DFT results

| Crystal | Symmetry | Case | Theory | Remark | Result |
|---|---|---|---|---|---|
| α-Ga2O3 | R-3c | Co on Ga's site | DFT-HSE06 | this method missed its lab check on levels | emission bandwidth at 300 K for electron capture by a center of charge +1 0.59 eV |
| ferroelectric TaLiO3 | R3c | substitutional Co on the Li site (Co(Li)) | DFT-HSE06 | this method missed its lab check on levels | emission bandwidth at 300 K for electron capture by a center of charge +2 0.72 eV |
| zinc-blende GeSi | F-43m | Ce on Ge's site | DFT-HSE06 | a charge may not be stable; not converged with the cell's size; not checked against measurements | emission bandwidth at 300 K for electron capture by a center of charge 0 0.27 eV |
| Al8SbAs7 | F-43m | C on Al's site, an ordered alloy, on the 16e site with 3 As + 1 Sb neighbours at a mean 2.49 Å | DFT-HSE06 | this method missed its lab check on levels | photoluminescence linewidth at 300 K for recombination of a valence-band hole with the defect in charge state 0 0.22 eV |
| ordered GeSe0.75S0.25 | P-1 | substitutional Sn on the Se site (Sn(Se)), ordered-alloy cell, site 2i, Ge coordination number 3, mean interatomic distance to these Ge atoms 2.57 Å | DFT-HSE06 | a charge may not be stable; a lower state may be missing | photoluminescence linewidth at 300 K for recombination of a valence-band hole with the defect in charge state -1 0.25 eV |
| Ge4SeS3 | P-1 | Mo on Ge's site, an ordered alloy, on the 2i site with 3 S neighbours at a mean 2.44 Å | DD-RSH-CAM | - | photoluminescence linewidth at 300 K for recombination of a valence-band hole with the defect in charge state 0 0.28 eV |
| ordered Ga0.125Al0.875N | Cm | substitutional Ag on the Ga site (Ag(Ga)), chemically ordered alloy | DFT-HSE06 | - | emission bandwidth at 300 K for electron capture by a center of charge -1 0.53 eV |
| ordered In0.5Al0.5P | P-4m2 | substitutional Li on the Al site (Li(Al)) | DD-RSH-CAM | - | emission bandwidth at 300 K for electron capture by a center of charge -1 0.31 eV |